DFT results

PBEsol gives Ag2Mo2O7 in P-1 (-1% biaxial strain in the (100) plane) an energy relative to the unstrained structure of 0.595 meV/atom and a half-trace of the in-plane stress tensor (compression negative) of -0.719 GPa.
optB88-vdW predicts that Ga5Sn3 in P4/mmm has a formation energy from the elements of 0.08 eV per atom.
TPSS gives Hg2 Pd1 Ta1 in P4/mmm, #123 a mean density of states in a window of roughly ±0.2 eV centred on EF of 1.088 states/eV per atom and an average Fermi velocity of 3.159 10⁵ m/s.
PBEsol predicts that LiCrO2 in C2/m (-0.75% biaxial strain in the (001) plane) has a maximum first-shell O–neighbour separation r_max of 2.108 Å and a strain perpendicular to the (001) plane of 0.430 %.
PBEsol gives CdZnSe2 in P3m1 a V/N of 25.2 Å3/atom.
r2SCAN gives Mo1 Rh8 W3 in Pm, #6 a mean density of states in a window of roughly ±0.4 eV centred on EF of 0.712 states/eV per atom and an E − E(Cm ordering) of -0.096 meV/atom.
r2SCAN+D3(BJ) gives Bi4 Ge1 Sn1 Te8 in Cm, #8 a V/N of 33.5 Å3/atom.
PBEsol+SOC predicts that D023 MnPd3 (remark: not the ground state) has a net spin moment of 1.14 μB per atom.
r2SCAN-L gives K1 Li3 S2 in R-3m, #166 an orientationally averaged effective hole mass (harmonic average) of 1.325 m0.
WC gives Ge2 In3 O14 Sr3 Ta1 in P321, #150 (remark: doubtful: it includes the strain energy of another functional's geometry) a formation energy from the elements of -2.30 eV per atom.
PBEsol gives Ag1 Ga1 O1 S1 in P1, #1 (P1-ordered, unlike-pair fraction 60%) (remark: doubtful: a label or description may not fit the structure that was computed) a median energy of optical transitions of 5.368 eV and an E − E(I212121 ordering) of 3.561 meV/atom.
PBEsol gives As2 Ba1 Ni1 V1 in I-4m2, #119 (FM configuration) a V/N of 20.3 Å3/atom.